* MgPb₃SnTe₅ (R3m): HSE06 calculated min. direct gap 0.949 eV, harmonic mean of the directional hole effective masses 0.127 m0
* TaRuCo (P6₃/mmc), uniaxial strain ε = +3% along [0001]: r2SCAN V/N 13.8 A^3/atom